When RbPbSbBr4Cl2 [C2, no. 5] is calculated with DFT (PBEsol), the direction-averaged optical dielectric constant is 3.676 and the zero-frequency electronic refractive index (directional average) is 1.917.